First-principles data

Q: What does a learned potential, quasi-harmonic to first order, on a structure that the potential relaxed and DFT didn't give for NaHoIn6 [P4/mmm]?
A: The direction-averaged linear CTE at room temperature (MLIP) is 25.8 ppm/°C, the average Grüneisen parameter at room temperature from a machine-learning potential is 2.18, the thermal pressure coefficient at room temperature from a machine-learning potential is 3.67 MPa/K, the lattice thermal expansion coefficient (1/a)(da/dT) at room temperature with an ML potential is 26.2 ppm/°C, the αb (300 K, MLIP) is 26.2 ppm/°C and the linear thermal expansion coefficient αc at room temperature calculated with a machine learning interatomic potential is 25.2 ppm/°C.

Task: estimate the DFT (r2SCAN) result for the barium sulfide BaS3 [P-42_1m, #113].
Answer: E_f -1.28 eV per atom

Task: estimate the DFT (r2SCAN) result for the cesium barium fluoride Cs2BaF4 [I-42d, #122].
Answer: ion-clamped dielectric constant 2.45, minimum optical vibrational frequency 43 cm^-1 and highest vibrational frequency 302 cm^-1

Task: estimate the hybrid DFT (HSE06) result for the sodium cadmium telluride Na2CdTe2 [Ibam, #72].
Answer: computed direct band gap 2.23 eV

Task: estimate the DFT (r2SCAN) result for intermetallic LiBa2Au [Amm2, #38].
Answer: crystallographic density Dx 5.35 g/cm3, E_compound − E_competing phases 42 meV/atom, energy of cohesion 2.66 eV per atom and total density of states (TDOS) at EF 0.80 per eV per atom

Task: estimate the DFT (PBEsol) result for the sodium tin arsenide NaSn2As3 [Cmc2_1, #36].
Answer: E_f -0.08 eV per atom

Task: estimate the r2SCAN+rVV10 result for the barium mercury oxide Ba2HgO3 [R-3m, #166].
Answer: static k value 14.6

Task: estimate the r2SCAN, from the elastic constants result for β-PtO2.
Answer: longitudinal sound velocity vl (polycrystalline average) 5.61 km s⁻¹, polycrystalline shear wave velocity vs 2.91 km s⁻¹ and ΘD (elastic) 429 K

Q: What does r2SCAN+rVV10 give for Ag3I2Cl [Imm2]?
A: The computed Kane energy EP of the lowest direct interband transition is 2.85 eV.

Q: What does vdW-DF-cx give for YSeCl [Pmmn]?
A: The E_f is -2.17 eV per atom.

Task: estimate the hybrid DFT (HSE06) result for Rb2TeS2 [Imm2].
Answer: computed band gap 1.73 eV

Q: What does DFT (r2SCAN) give for the manganese beryllium boride Mn2Be3B [P6_3/mmc, #194]?
A: The total magnetic moment per atom is 0.00 μB per atom.

Q: What does DFT (r2SCAN) give for HP-Bi2O3 [P31c]?
A: The E_f is -1.25 eV per atom.
Measurements on Bi2O3 (P21/c) find a formation enthalpy of -577 kJ/mol (298 K).

Task: estimate the Slack's formula on r2SCAN's elastic constants result for Ti3Ru2CuSb3 [Imm2].
Answer: κ_lat at room temperature from Slack's equation 7.0 W m⁻¹ K⁻¹

Task: estimate the DFT (PBEsol) result for intermetallic LaScCd2In2 [P3m1, #156].
Answer: resistivity ρ at 300 K 34.0 micro-ohm cm

Q: What does DFT (PBEsol) give for intermetallic Y2PtAu [Fm-3m, #225]?
A: The total magnetic moment per atom is 0.00 μB per atom.

Q: What does DFT (r2SCAN) give for the strontium mercury telluride Sr3Hg2Te2 [R-3m, #166]?
A: The V/N is 34.7 Å3/atom.

Task: estimate the DD-r2SCANH with spin-orbit coupling result for K2BrCl5 [P2_1/c, #14].
Answer: minimum direct energy gap less the fundamental gap with the dielectric-dependent hybrid DD-r²SCANH 0.07 eV

Task: estimate the DFT (PBE) result for the barium rhodium germanide BaRh2Ge2 [I4/mmm, #139].
Answer: crystallographic density Dx 7.51 g/cm3, E_compound − E_competing phases -155 meV/atom, energy of cohesion 4.91 eV per atom and total density of states (TDOS) at EF 0.25 per eV per atom

Q: What does phonons alone in r2SCAN, at 300 K give for Li2IrPd [R-3m]?
A: The electron λ_mfp (300 K, r2SCAN) is 15.4 nm.

Q: What does r2SCAN+rVV10 give for Na2ZnSiSe4 [I-42m, #121]?
A: The V/N is 22.2 Å3/atom.

Q: What does DFT (r2SCAN) give for the tungsten molybdenum oxide WMoO4 [P2_1, #4]?
A: The transparency bandwidth above the lowest plasmon energy is 0.00 eV, the width of the hyperbolic energy window is 0.00 eV, the C*ab is 30, the CIELAB L* is 60, the a* value is 17 and the b* component in CIE L*a*b* color space is 25.

Task: estimate the Boltzmann equation in PET-MAD (on a structure that the potential relaxed and DFT didn't) result for the magnesium fluoride MgF2 [Pbcn, #60] (temperature: 300).
Answer: MLIP-BTE mean free path Λ50 at 50% thermal conductivity accumulation at room temperature 19.2 nm

Q: What does r2SCAN, for one domain at 0 K give for the gallium nitride GaN?
A: The unsigned longitudinal piezoelectric modulus d in the c direction is 2.5 pC/N.

Q: What does DFT (r2SCAN) give for the lithium iron nickel hydride Li2FeNiH6 [Fm-3m, #225] (no spin)?
A: The E_f is -0.11 eV per atom.

Q: What does DFT (r2SCAN) give for the radium hafnium sulfide RaHfS3 [P6_3/mmc, #194]?
A: The E_f is -2.08 eV per atom.

Task: estimate the DFT (r2SCAN) result for Mg2ZnTeO6 [P-1].
Answer: V/N 11.2 Å3/atom

Task: estimate the an independent-particle absorption spectrum (r2SCAN+rVV10, shifted to HSE06's gap) result for CsKAsP2 [Fmmm, #69].
Answer: maximum theoretical power conversion efficiency (PCE) of a solar absorber layer 50 nm thick 14.0 %, birefringence (λ = 589 nm) 2.031, index of refraction at 589 nm 2.76 and computed absorption onset relative to the band gap 0.30 eV

Q: What does r2SCAN+rVV10 give for the thallium calcium bismuth telluride TlCa2BiTe4 [Cmmm, #65]?
A: The total magnetic moment per atom is 0.00 μB per atom.

Q: What does r2SCAN+rVV10 give for the bismuth cadmium telluride Bi4CdTe7 [P-3m1, #164]?
A: The V/N is 33.8 Å3/atom.

Task: estimate the DFT (r2SCAN) result for hP16-WB3 [P6_3/mmc, #194].
Answer: root-mean-square band velocity at EF 6.79 10⁵ m/s

Q: What does r2SCAN with independent particles and G0W0's gap give for the strontium titanium tin oxide Sr2TiSnO6 [P2_1/c, #14]?
A: The ion-clamped dielectric constant within the independent-particle approximation (IPA) is 3.99, the νd is 34.8, the variation of the optical absorption onset with polarisation is 0.02 eV and the linear absorption coefficient at a wavelength of 230 nm is 0.36 per μm.